NiAl (CsCl structure) Σ3 (112)[1-10] STGB containing S substituted for Ni, boundary loaded with 1.24 solute atoms per nm² by r2SCAN meta-GGA => shortest sulfur-nickel distance 2.11 Å, shortest sulfur-aluminum distance 2.29 Å, q_Bader(S solute) -1.59 e, increase in normal expansion over the pure, solute-free grain boundary 0.07 Å